When CsRbMgH4 (Cmcm) is calculated with PET-OMat-S (machine-learned potential) (remark: without LO-TO splitting), the ω_max(Γ) is 1144 cm-1.

When HgLiRbTe₂ (I-4m2) is calculated with r2SCAN (remark: without LO-TO splitting), the ω_max(Γ) is 266 cm-1.

When Li8WSe3O16 (P2) is calculated with PET-OMat-S (machine-learned potential) (remark: without LO-TO splitting), the ω_max(Γ) is 854 cm-1.

When LaAuZn2Si (Imm2) is calculated with PET-MAD-S 1.6 (machine-learned potential) (remark: without LO-TO splitting), the ω_max(Γ) is 294 cm-1.

When CdLaPTe (R-3m) is calculated with SevenNet-0 (machine-learned potential) (remark: without LO-TO splitting), the ω_max(Γ) is 233 cm-1.

When In₂V₂C (P6₃/mmc) is calculated with PET-OMat-S (machine-learned potential) (remark: without LO-TO splitting), the ω_max(Γ) is 648 cm-1.

When TlHg₂LiTe₄ (I-42m) is calculated with PBEsol+D3(BJ) (remark: without LO-TO splitting), the ω_max(Γ) is 384 cm-1.

When Al2SeS (P21/m) is calculated with rev-vdW-DF2 (remark: without LO-TO splitting), the ω_max(Γ) is 471 cm-1.

When HgAg₂SiSTe₃ (Cm) is calculated with PBEsol (remark: without LO-TO splitting), the ω_max(Γ) is 499 cm-1.

When PbSiGe₂ (Amm2) is calculated with PET-OMat-S (machine-learned potential) (remark: without LO-TO splitting), the ω_max(Γ) is 346 cm-1.

We ran PET-OMat-S (machine-learned potential) on MnNb₅ (P4/mmm) (remark: without LO-TO splitting) and found that its ω_max(Γ) is 248 cm-1.

When SnV₂PtS₈ (P2/m) is calculated with rVV10 (remark: without LO-TO splitting), the ω_max(Γ) is 331 cm-1.

We ran Tersoff (force field) on GeSi₅ (P-3m1) (+2% uniaxial strain along [0001], other dimensions held) (remark: without LO-TO splitting) and found that its ω_max(Γ) is 516 cm-1.

We ran rigid-ion Morse (force field) on SnBa₃O₅ (P-43m) (remark: without LO-TO splitting) and found that its ω_max(Γ) is 781 cm-1.

When MgSr₂Br₆ (C2/m) is calculated with rev-vdW-DF2 (remark: without LO-TO splitting), the ω_max(Γ) is 330 cm-1.

When Sn₃Pd₂ (P-3m1) is calculated with MACE-MPA-0 (machine-learned potential) (remark: without LO-TO splitting), the ω_max(Γ) is 126 cm-1.

We ran PBEsol on Zn₂HgCd₂Te₅ (I-4m2) (remark: without LO-TO splitting) and found that its ω_max(Γ) is 182 cm-1.

When Mg2Cd2S3Se (R3m) is calculated with PET-OMat-S (machine-learned potential) (remark: without LO-TO splitting), the ω_max(Γ) is 358 cm-1.

When Al₆Cu₃Ag (P3m1) is calculated with HSE06 (remark: without LO-TO splitting), the ω_max(Γ) is 339 cm-1.

We ran LDA on TlY₃ (Pm-3m) (+1.5% biaxial strain in the (111) plane, other dimensions held) (remark: without LO-TO splitting) and found that its ω_max(Γ) is 174 cm-1.

When AgSbSe (Pnma) is calculated with PET-OMat-S (machine-learned potential) (remark: without LO-TO splitting), the ω_max(Γ) is 214 cm-1.

We ran rVV10 on carbon diselenide (P4₂/mnm) (at 1 GPa) (remark: without LO-TO splitting) and found that its ω_max(Γ) is 1229 cm-1.

When V₄Al₅Ti₃Zr₄ (I4mm) is calculated with PET-OMat-S (machine-learned potential) (remark: without LO-TO splitting), the ω_max(Γ) is 359 cm-1.

We ran MACE-MPA-0 (machine-learned potential) on Sr4Hf3O10 (I4/mmm) (remark: without LO-TO splitting) and found that its ω_max(Γ) is 769 cm-1.